Ti5TlS8 in C2/m, -2.4% isotropic strain within the (001) plane
functional: PBEsol
density of states within about 0.4 eV of the Fermi level: 0.535 states/eV per atom
energy relative to the unstrained cell: 10.30 meV/atom
mean in-plane stress, positive in tension: -3.915 GPa

rocksalt zirconium nitride in Fm-3m
functional: PBEsol
density of states within about 0.4 eV of the Fermi level: 0.311 states/eV per atom
energy relative to the NiAs type structure: -371.3 meV/atom

PtCu3Al8 in C222, -3% biaxial strain in the (100) plane, other dimensions held
functional: PBEsol
density of states within about 0.4 eV of the Fermi level: 0.380 states/eV per atom
mean in-plane stress, positive in tension: -9.764 GPa

ReMo3S8 in Pmm2, +3% axial strain in the [100] direction
functional: AM05
remark: doubtful
density of states within about 0.4 eV of the Fermi level: 0.269 states/eV per atom